{"formula": "N vacancy with 2 F atoms added near the interface between SiO2 and the polar faces of Al0.25Ga0.75N", "case": "Al0.25Ga0.75N side of interface 1 with SiO2 (Al0.25Ga0.75N(0001), metal polarity), distance 1.3 Å", "xc": "DFT-HSE06", "remark": "one site in one model; the defect moves or rebonds away from this site", "total spin magnetic moment (q = +1) [μB]": 0.00}
{"formula": "As vacancy near the pseudomorphic Al0.25Ga0.75As/GaAs(001) interface", "case": "9.2 Å inside the GaAs layer from interface no. 1, 4-fold Ga coordination", "xc": "DFT-HSE06", "remark": "one site in one model", "total spin magnetic moment (q = +2) [μB]": 1, "shortest distance between Ga atoms on opposite sides of the vacancy, charge state +2 [angstrom]": 4.23, "largest local magnetic moment by Hirshfeld analysis, on Ga, charge state +2 [μB]": 0.21}
{"formula": "N_O near the a-Al2O3/a-InGaZn4O7 interface", "case": "0.8 Å deep in the a-Al2O3 layer measured from interface 1, bonded to 2 Al and 1 Zn", "xc": "DFT-HSE06", "remark": "one site in one model", "total spin magnetic moment (q = -1) [μB]": 0.00, "shortest bond length of the N atom, to Al, charge state -1 [angstrom]": 1.781, "IAO charge of the N atom, charge state -1 [e]": -1.29}
{"formula": "O-vacancy defect with NH added, near the a-La2O3/a-SiO2 heterointerface", "case": "1.8 Å from interface 1 on the amorphous La2O3 side", "xc": "DFT-HSE06", "remark": "one site in one model", "total spin magnetic moment (q = 0) [μB]": 0.00}
{"formula": "Si dangling bond (backed by three Si) with added SH near the interface of nitrided SiO2 on Si(001)", "case": "1.4 Å deep in Si, measured from interface 1", "xc": "DFT-HSE06", "remark": "one site in one model; its depth differs with its charge", "total spin magnetic moment (q = 0) [μB]": 0.00}
{"formula": "N vacancy near the Si3N4/polar-GaN interfaces", "case": "interface 2, GaN (000-1) (N face)/amorphous Si3N4, d = 3.7 Å into the Si3N4, site bonded to 3 Si atoms", "xc": "DFT-HSE06", "remark": "one site in one model", "total spin magnetic moment (q = +3) [μB]": 0.00, "shortest distance between Si atoms on opposite sides of the vacancy, charge state +3 [angstrom]": 3.50}
{"formula": "Ge_Al at an interfacial Al dangling bond with three N back-bonds in Si3N4 on the polar faces of Al0.25Ga0.75N", "case": "Al0.25Ga0.75N side of interface 1 with Si3N4 (Al0.25Ga0.75N(0001), metal polarity), distance 0.7 Å", "xc": "DFT-HSE06", "remark": "one site in one model", "total spin magnetic moment (q = -2) [μB]": 0.00, "shortest bond length of the Ge atom, to N, charge state -2 [angstrom]": 2.003, "IAO charge of the Ge atom, charge state -2 [e]": 0.51}
{"formula": "near-interface C vacancy, SiO2 on the polar faces of 4H SiC, model no. 3", "case": "3.8 Å from the SiO2/4H-SiC(0001) interface (Si face, interface 1), on the SiC side, site bonded to 4 Si", "xc": "DFT-HSE06", "remark": "one site in one model", "total spin magnetic moment (q = +1) [μB]": 1, "shortest distance between Si atoms on opposite sides of the vacancy, charge state +1 [angstrom]": 2.93, "largest local magnetic moment by Hirshfeld analysis, on Si, charge state +1 [μB]": 0.18}
{"formula": "V_O with 2 added F near the a-HfO2/a-SiO2 interface", "case": "5.5 Å from interface 1 on the amorphous SiO2 side", "xc": "DFT-HSE06", "remark": "one site in one model", "total spin magnetic moment (q = 0) [μB]": 0.00}
{"formula": "interstitial oxygen near the interface between amorphous ZrO2 and the underlying amorphous Al2O3", "case": "5.3 Å inside a-ZrO2 from interface 1, Zr coordination number 3 (q = +2) and 3 (q = -2)", "xc": "DFT-HSE06", "remark": "one site in one model", "total spin magnetic moment (q = 0) [μB]": 0.00, "shortest bond distance from the O atom, to a neighboring O, charge state 0 [angstrom]": 1.418, "IAO charge of the O atom, charge state 0 [e]": -0.45}
{"formula": "As at the Ga site near the cation-terminated In0.5Ga0.5As(001) interface with Al2O3 on top", "case": "0.6 Å from interface 1 toward the In0.5Ga0.5As bulk, top cation-terminated (001) In0.5Ga0.5As/Al2O3 boundary, bonds to 2 As + 2 O", "xc": "DFT-HSE06", "remark": "one site in one model", "total spin magnetic moment (q = -1) [μB]": 1, "shortest bond length of the As atom, to O, charge state -1 [angstrom]": 1.862, "IAO charge of the As atom, charge state -1 [e]": 0.49, "largest local magnetic moment by Hirshfeld analysis, on As, charge state -1 [μB]": 0.50}
{"formula": "N vacancy with added H near the SiO2/GaN(1-100) interface", "case": "0.5 angstroms inside the GaN from interface 1", "xc": "DFT-HSE06", "remark": "one site in one model; the passivant doesn't stay bonded at the defect; its depth differs with its charge", "total spin magnetic moment (q = +4) [μB]": 0.00, "shortest bond length of the H atom, to O, charge state +4 [angstrom]": 1.022, "IAO charge of the H atom, charge state +4 [e]": 0.41}
{"formula": "P vacancy near the Al2O3/In-terminated InP(001) interface", "case": "depth 2.0 Å into InP from interface 1 (top cation-terminated InP(001)/Al2O3 interface), bonded to 4 In", "xc": "DFT-HSE06", "remark": "one site in one model", "total spin magnetic moment (q = -1) [μB]": 0.00, "shortest distance between In atoms on opposite sides of the vacancy, charge state -1 [angstrom]": 2.81}
{"formula": "S vacancy plus H close to the interface between amorphous SiO2 and a MoS2 monolayer", "case": "z = 1.5 Å into the MoS2 monolayer, with z = 0 at interface 1", "xc": "HSE06+D3(BJ)", "remark": "one site in one model", "total spin magnetic moment (q = -2) [μB]": 1, "shortest bond length of the H atom, to Mo, charge state -2 [angstrom]": 1.889, "IAO charge of the H atom, charge state -2 [e]": -0.18, "largest local magnetic moment by Hirshfeld analysis, on Mo, charge state -2 [μB]": 0.67}
{"formula": "an O vacancy with 2 N in place of 2 O beside it near the interface of Al2O3 on Si(001)", "case": "0.2 Å into the amorphous Al2O3 from interface 1, the upper (001) face of Si against Al2O3", "xc": "DFT-HSE06", "remark": "one site in one model; its rebonding leaves an atom further out short of a bond; its depth differs with its charge", "total spin magnetic moment (q = 0) [μB]": 0.00}
{"formula": "Ge dangling bond (backed by two Si and one Ge) with N in place of the Ge near the interface of SiO2 on relaxed Si0.75Ge0.25(001)", "case": "0.9 angstroms inside the Si0.75Ge0.25 from interface 1", "xc": "DFT-HSE06", "remark": "one site in one model", "total spin magnetic moment (q = -2) [μB]": 0.00, "shortest bond length of the N atom, to Si, charge state -2 [angstrom]": 1.634, "IAO charge of the N atom, charge state -2 [e]": -1.16}
{"formula": "Al-adatom defect on free-standing monolayer GeSe in the puckered phase", "xc": "DFT-HSE06", "remark": "the same atoms are lower as another defect; such sites, shapes and spins missed their lab check", "total spin magnetisation (q = +1) [μB]": 0.0, "Al–Ge bond length to the nearest neighbor (q = +1) [angstrom]": 2.69, "Al atom height h relative to the outer atomic plane of the sheet at charge +1 [angstrom]": 1.64, "Bader charge on Al (q = +1) [e]": 0.84, "total spin magnetisation (q = 0) [μB]": 1, "Al–Se bond length to the nearest neighbor (q = 0) [angstrom]": 2.46}
{"formula": "near-interface oxygen interstitial in a-Al2O3/ML-MoS2", "case": "0.2 Å into the monolayer MoS2 from interface 1, bonded to 1 S at charge 0, bonded to 1 Al + 1 S at charge -2", "xc": "HSE06+D3(BJ)", "remark": "one site in one model", "total spin magnetic moment (q = 0) [μB]": 0.00, "shortest bond length of the O atom, to S, charge state 0 [angstrom]": 1.469, "IAO charge of the O atom, charge state 0 [e]": -0.82}
{"formula": "vacancy on the Si site near the interface of the HfO2/SiO2 layers on Si(001)", "case": "4-fold Si-coordinated site in Si, 4.4 Å away from interface 1, where the upper Si(001) face meets SiO2", "xc": "DFT-HSE06", "remark": "one site in one model; a broken-symmetry spin state", "total spin magnetic moment (q = 0) [μB]": 0.00, "shortest distance between Si atoms on opposite sides of the vacancy, charge state 0 [angstrom]": 2.83, "largest local magnetic moment by Hirshfeld analysis, on Si, charge state 0 [μB]": 0.48}
{"formula": "an O vacancy with added N near the interface of amorphous SiO2 on amorphous InGaZnO4", "case": "6.3 Å into the amorphous InGaZnO4 from interface 2", "xc": "DFT-HSE06", "remark": "one site in one model; its depth differs with its charge", "total spin magnetic moment (q = +4) [μB]": 1, "shortest bond length of the N atom, to O, charge state +4 [angstrom]": 1.283, "IAO charge of the N atom, charge state +4 [e]": -0.03, "largest local magnetic moment by Hirshfeld analysis, on N, charge state +4 [μB]": 0.49}
{"formula": "an Al vacancy with added 2 H near the interface of amorphous Al2O3 on amorphous InGaZnO4", "case": "1.8 Å into the amorphous Al2O3 from interface 1", "xc": "DFT-HSE06", "remark": "one site in one model", "total spin magnetic moment (q = -1) [μB]": 0.00}
{"formula": "O vacancy with added N near the interface of HfO2/SiO2 on Si0.75Ge0.25(001) strained to Si", "case": "in amorphous SiO2, 0.1 Å from interface 1, where SiO2 meets the top (001) surface of Si0.75Ge0.25", "xc": "DFT-HSE06", "remark": "one site in one model", "total spin magnetic moment (q = +1) [μB]": 0.00, "shortest bond length of the N atom, to Si, charge state +1 [angstrom]": 1.669, "IAO charge of the N atom, charge state +1 [e]": -1.04}
{"formula": "In on S's site in free-standing monolayer 1T-HfS2", "xc": "DFT-HSE06", "remark": "a carrier spreads over the cell; such sites, shapes and spins missed their lab check", "total spin magnetisation (q = 0) [μB]": 1, "In–Hf bond length to the nearest neighbor (q = 0) [angstrom]": 3.59, "Bader charge on In (q = 0) [e]": 0.38}
{"formula": "near-interface C_O plus H in an a-HfO2/a-InGaZnO4 stack", "case": "3.1 Å from interface 1 on the amorphous InGaZnO4 side", "xc": "DFT-HSE06", "remark": "one site in one model; the passivant doesn't stay bonded at the defect; its depth differs with its charge", "total spin magnetic moment (q = +3) [μB]": 0.00}
{"formula": "a Ga vacancy near the interface of pseudomorphic Al0.25Ga0.75N on GaN(0001)", "case": "3.6 Å into the GaN from interface 1, the Ga face, (0001), of GaN against Al0.25Ga0.75N, at a site bonded to 4 N", "xc": "DFT-HSE06", "remark": "one site in one model; the defect moves or rebonds away from this site", "total spin magnetic moment (q = +2) [μB]": 1, "shortest distance between N atoms on opposite sides of the vacancy, charge state +2 [angstrom]": 1.42, "largest local magnetic moment by Hirshfeld analysis, on N, charge state +2 [μB]": 0.42}
{"formula": "an As vacancy near the interface of pseudomorphic In0.5Al0.5As on In0.5Ga0.5As(001)", "case": "2.2 Å into the In0.5Al0.5As from interface 1, at a site bonded to 2 Al + 2 In", "xc": "DFT-HSE06", "remark": "one site in one model", "total spin magnetic moment (q = 0) [μB]": 1, "shortest distance between In atoms on opposite sides of the vacancy, charge state 0 [angstrom]": 3.04, "largest local magnetic moment by Hirshfeld analysis, on Al, charge state 0 [μB]": 0.29}
{"formula": "interstitial oxygen near the interface between amorphous Al2O3 and bixbyite In2O3(001)", "case": "0.0 Å into the amorphous Al2O3 from interface 2, bonded to 1 Al + 1 In + 1 O at charge +2, bonded to 4 In at charge -2", "xc": "DFT-HSE06", "remark": "one site in one model; the defect moves or rebonds away from this site; its depth differs with its charge", "total spin magnetic moment (q = -2) [μB]": 0.00, "shortest bond length of the O atom, to In, charge state -2 [angstrom]": 2.130, "IAO charge of the O atom, charge state -2 [e]": -0.83}
{"formula": "Ga_Al near the a-Al2O3/a-In3GaZn2O8 interface", "case": "a-In3GaZn2O8 side, 0.3 Å from interface 1, site with 5 O nearest neighbors", "xc": "DFT-HSE06", "remark": "one site in one model", "total spin magnetic moment (q = 0) [μB]": 0.00, "shortest bond length of the Ga atom, to O, charge state 0 [angstrom]": 1.820, "IAO charge of the Ga atom, charge state 0 [e]": 1.10}
{"formula": "O interstitial close to the Ge(001)/HfO2 interface", "case": "1.1 Å into the Ge from interface 1, the upper (001) face of Ge against HfO2, bonded to 2 Ge at charge +2, bonded to 1 Ge + 1 Hf at charge -2", "xc": "DFT-HSE06", "remark": "one site in one model", "total spin magnetic moment (q = +1) [μB]": 1, "shortest bond length of the O atom, to Ge, charge state +1 [angstrom]": 1.719, "IAO charge of the O atom, charge state +1 [e]": -0.78, "largest local magnetic moment by Hirshfeld analysis, on Ge, charge state +1 [μB]": 0.42}
{"formula": "Ga dangling bond (backed by three N) with added SH near the interface of Al2O3 on Al0.25Ga0.75N(0001)", "case": "depth 0.8 Å in the Al0.25Ga0.75N, Ga-polar (0001) face against Al2O3, interface 1", "xc": "DFT-HSE06", "remark": "one site in one model; the passivant also bonds to other atoms; its depth differs with its charge", "total spin magnetic moment (q = +2) [μB]": 0.00}
{"formula": "interstitial oxygen near the interface between amorphous Al2O3 and the underlying amorphous InGa3Zn2O8", "case": "amorphous InGa3Zn2O8 layer, 0.2 Å away from interface 1, bonded to 1 oxygen when the charge is +2, and to 2 gallium and 2 zinc when it is -2", "xc": "DFT-HSE06", "remark": "one site in one model; its depth differs with its charge", "total spin magnetic moment (q = -2) [μB]": 0.00, "shortest bond length of the O atom, to Ga, charge state -2 [angstrom]": 1.907, "IAO charge of the O atom, charge state -2 [e]": -1.03}
{"formula": "interface-adjacent H interstitial at the coherent Al0.5Ga0.5N/GaN(0001) heterointerface", "case": "2.6 Å into the Al0.5Ga0.5N from interface 2, the N face, (000-1), of GaN against Al0.5Ga0.5N, bonded to 1 Ga + 1 N at charge +1, bonded to 1 Al + 2 Ga at charge -1", "xc": "DFT-HSE06", "remark": "one site in one model", "total spin magnetic moment (q = 0) [μB]": 1, "IAO charge of the H atom, charge state 0 [e]": 0.04, "largest local magnetic moment by Hirshfeld analysis, on H, charge state 0 [μB]": 0.36}